{"formula": "amorphous SiO2 with 4.1 OH per nm²", "case": "tetrakis(dimethylamido)hafnium adsorbed on a full inhibitor layer of tris(dimethylamino)(methyl)silane (bound by SiMe(NMe2)3 + H* → SiC5H15N2* + C2H7N; 1.4 per nm²), 1.45 nm² cell", "xc": "transition-state theory on ωB97M-V//r2SCAN+rVV10", "remark": "not checked against measurements; one patch of a glass that a learned potential made; the slab has a lower form; with estimated vibrations", "Arrhenius activation energy of molecular desorption (250 °C) [eV]": 0.93, "log10 of the rate constant of molecular desorption in s⁻¹ (150 °C)": 8.0, "log10 of the rate constant of molecular desorption in s⁻¹ (250 °C)": 10.1, "log10 of the rate constant of molecular desorption in s⁻¹ (350 °C)": 11.5}